Computed values

crystal, system, theory, remark, result
a free-standing (101) film of 5 cation layers cut from tetragonal (P42/nmc) HfO2, "indexed on a 3.6 × 3.6 × 5.2 Å cell, with 2 × (O replaced by 2 F) on each face per 45 Å² cell", one-shot HSE06 on r²SCAN+rVV10 orbitals and geometries, not checked against measurements; it may have no barrier to the lower form; only metastable; the k-mesh can miss a band edge, bulk-referenced electron affinity (average of the two surfaces) 3.57 eV
"substrate-free ZrO2 film 6 cation layers thick, cut parallel to the (100) plane of the antipolar Pbca crystal", "indexed in a 10.1 × 5.3 × 5.1 Å basis, double-sided H2O adsorption, 3 per side per 27 Å² cell", r²SCAN+rVV10, not checked against measurements; some molecules are loosely bound and turn easily; sensitive to the arrangement of H; the k-mesh can miss a band edge, bulk-referenced electron affinity (average of the two surfaces) 2.13 eV
a free-standing (0001) film of 4 cation layers cut from wurtzite (P63mc) AlN, "2×2 cell, with 3 × (F⁻ added on the positive face and H⁺ added on the negative face) per 33 Å² cell", HSE06 on r²SCAN+rVV10 geometries, not checked against measurements; sensitive to the arrangement of H; the k-mesh can miss a band edge, "electron affinity (EA) based on the bulk conduction band edge, on the face with positive polarisation charge 4.35 eV; E_vac − E_CBM(bulk) at the negative polar face -0.67 eV"
free-standing (100) slab of monoclinic (P21/c) Hf0.5Zr0.5O2 with 6 cation layers, "alternating planes of hafnium and zirconium, oxygen atoms added as peroxide, 2 on each face per 27 Å² cell", one-shot HSE06 on r²SCAN+rVV10 orbitals and geometries, not checked against measurements; the k-mesh can miss a band edge, bulk-referenced electron affinity (average of the two surfaces) 4.50 eV
a free-standing (001) film of 3 cation layers cut from θ (C2/m) Al2O3, "indexed on a 11.8 × 2.9 × 5.6 Å cell, bare", one-shot HSE06 on r²SCAN+rVV10 orbitals and geometries, not checked against measurements; the k-mesh can miss a band edge, "electron affinity (EA) from the bulk conduction band minimum, higher-vacuum-level face 2.64 eV; EA (bulk band edge, lower-vacuum-level surface) 1.99 eV"
"freestanding (10-10)-oriented film of wurtzite GaN (P63mc, 6 cation layers thick)", "in-plane lattice constants optimized, areas taken before relaxation, unpassivated", one-shot HSE06 on r²SCAN+rVV10 orbitals and geometries, not checked against measurements; the k-mesh can miss a band edge, bulk-referenced electron affinity (average of the two surfaces) 3.43 eV
a free-standing (100) film of 6 cation layers cut from rutile (P42/mnm) SnO2, "2×1 cell, with 1 NH3 taken up on each face per 30 Å² cell", r²SCAN+rVV10, not checked against measurements; sensitive to the arrangement of H; the k-mesh can miss a band edge, bulk-referenced electron affinity (average of the two surfaces) 4.51 eV
freestanding (001)-oriented brookite (Pbca) TiO2 film 4 cation layers thick, "clean slab, indexed to a 9.2 × 5.4 × 5.1 Å bulk cell", one-shot HSE06 on r²SCAN+rVV10 orbitals and geometries, not checked against measurements; one-shot gaps come out too wide in this compound; the k-mesh can miss a band edge, E_ea averaged over the two sides 3.76 eV; calculated bandgap energy (counting any surface states) 4.2 eV